ScCmO4 (P4/mmm) by r²SCAN → L* value 55, redness (a*) 2, CIELAB b* 13, chroma (C*ab) 13
VPt6Ag (P4/mmm) by r²SCAN → average V Bader charge 1.46 e, average Pt Bader charge -0.29 e, average Ag Bader charge 0.29 e
TbNb6Sn6 (P6/mmm) by r²SCAN → ρλ along the worst axis 65.1 ×10⁻¹⁶ Ω m²
Rb5AmO4 (Pmmn) by HSE → theoretical band gap 1.8 eV
Sc3BSe6 (Cmc21) by r²SCAN → E(VB) − E(VB−1) 0.02 eV
La3SI7 (P3m1) by r2SCAN+rVV10 → average La Bader charge 1.89 e, average S Bader charge -1.20 e, average I Bader charge -0.64 e
Y4N3S (R-3m) by r²SCAN → average Y Bader charge 1.88 e, average N Bader charge -2.01 e, average S Bader charge -1.47 e
EuAl2Si2 (P-3m1) by r²SCAN → 3p orbital population per Si atom (occupied states) 3.1, silicon 3p band centre (filled states only, Fermi level at zero) -2.83 eV